{"compound": "ZnFeF4", "space_group": "Cmmm", "method": "r²SCAN+U", "average on-site plus induced spin moment μs per Fe [Bohr magnetons]": 4}
{"compound": "LaMg2MnN4", "space_group": "Pmn2_1", "method": "r²SCAN", "average on-site plus induced spin moment μs per Mn [Bohr magnetons]": 2}